{"compound": "amorphous SiO₂ with 4.1×10¹⁴ OH/cm²", "system": "reaction [C2H3O2]* + Mo(cht)(CO)3 → [C2H3O2]Mo(cht)(CO)2* + CO (Mo(cht)(CO)3 = tricarbonyl(cycloheptatriene)molybdenum) at a full inhibitor layer of acetic acid (bound by AcOH + OH* → C2H3O2* + H2O; 3.4 per nm²), less one molecule per cell,, supercell area 1.45 nm², p_gas = 10 Pa", "method": "transition-state theory on optB88-vdW//r²SCAN+rVV10", "remark": "not checked against measurements; one patch of a glass that a learned potential made; the slab has a lower form; with estimated vibrations", "lg(k_des/s⁻¹) for gaseous product desorption, T = 250 °C": 12.6}